- TiSi (#62), self-supporting film (orientation (010), thickness 0.54 nm), number of atomic layers N = 3: RPBE on rescaled r2SCAN geometries density of states at the Fermi level 0.400 states/(eV atom)
- W2N (I41/amd), randomly placed N vacancies, 3.1 per 100 lattice sites, or 9% of the N sites: r2SCAN on PBEsol geometries density of states at the Fermi level 0.49 states/(eV atom)
- Mo2N (#141), randomly located nitrogen vacancy defects (V_N), defect-to-lattice-site ratio 3.1:100, corresponding to 9% of the nitrogen positions: LDA on PBEsol geometries (remark: the perfect host distorts too; even the perfect host changes shape in PBEsol, so it may not keep this structure) density of states at the Fermi level 0.57 states/(eV atom)
- RhSi (#62), isolated [010] wire in vacuum, 0.58 nm in diameter,, Rh3Si3 per period, 6 atoms in total: PBEsol on rescaled r2SCAN geometries density of states at the Fermi level 0.547 states/(eV atom)